DFT results

Calculations on the Sc-Rh compound Sc8Rh in I4/mmm, No. 139 with DFT (r2SCAN) yield a CIELAB lightness L* of 75, a CIELAB a* of 3, a CIELAB b* of 12 and a CIELAB chroma C* of 12.

With DFT (r2SCAN), we obtain for yttrium scandium silver germanide (YScAg2Ge2) in P3m1, No. 156 a CIELAB lightness L* of 79, a CIELAB a* of 0.00, a CIELAB b* of 5 and a CIELAB chroma C* of 5.

With DFT (r2SCAN), we obtain for PdCuGe in C2/m a CIELAB lightness L* of 82, a CIELAB a* of 0.00, a CIELAB b* of 4 and a CIELAB chroma C* of 4.

With DFT (r2SCAN), we obtain for Ca2Ag3Ga in Cm a CIELAB lightness L* of 86, a CIELAB a* of -3, a CIELAB b* of 4 and a CIELAB chroma C* of 4.